Calculated properties

We ran DD-r2SCAN on an interstitial Co atom in monoclinic hafnium(IV) oxide (#14) (net spin 2 μB at charge +3 and 1 μB at charge +2) (remark: such values missed their lab check) and found that its FWHM at 0 K of the luminescence from electron capture by a centre of charge +3 is 0.52 eV.
We ran HISS on the complex formed by a B substitutional on Si and an O vacancy defect in quartz (silicon(IV) oxide) (#154) (net spin 0 μB at charge +1 and 1 μB at charge 0, in a metastable form at charge +1) (remark: such values missed their lab check) and found that its emission linewidth at 0 K for hole capture by the 0 charge state is 0.77 eV.
We ran HISS on a Rh substitutional on Si in beta-trisilicon tetranitride (net spin 2 μB at charge -1 and 3 μB at charge -2) (remark: such values missed their lab check) and found that its FWHM at 0 K of the luminescence from electron capture by a centre of charge -1 is 0.58 eV and its emission linewidth at 0 K for hole capture by the -2 charge state is 0.53 eV.
We ran DD-r2SCAN on an interstitial vanadium atom in elemental silicon (Si) (net spin 4 μB at charge +1 and 5 μB at charge 0) (remark: the spin is unsure; this level is far from its measurements; such values missed their lab check) and found that its FWHM at 0 K of the luminescence from electron capture by a centre of charge +1 is 0.07 eV and its emission linewidth at 0 K for hole capture by the 0 charge state is 0.07 eV.
We ran HISS on an interstitial Mo atom in 4H-carborundum (net spin 1 μB at charge +1 and 0 μB at charge 0) (remark: such values missed their lab check) and found that its FWHM at 0 K of the luminescence from electron capture by a centre of charge +1 is 0.35 eV and its emission linewidth at 0 K for hole capture by the 0 charge state is 0.39 eV.
When an Ir substitutional on Ga in gallium mononitride (GaN) (net spin 2 μB at charge 0 and 3 μB at charge -1) is calculated with HISS (remark: such values missed their lab check), the emission linewidth at 0 K for hole capture by the -1 charge state is 0.41 eV.